compound & symmetry & theory & bulk modulus [GPa] \\
\hline
LaSiTe3 & P21/c & r²SCAN & 36 \\
PKU-5 (Al4B6O15) & - & r²SCAN & 113 \\
Ni3N & P6322 & r²SCAN & 222 \\
ZrLa2O5 & #62 & r²SCAN & 165 \\
CdCa2As2 & #36 & r²SCAN & 47 \\
L12 MnPt3 & Pm-3m & r²SCAN & 228 \\
Hf6CN2 & P-31m & r²SCAN & 172 \\
ordered YSe0.75S0.25 & #139 & r²SCAN & 87 \\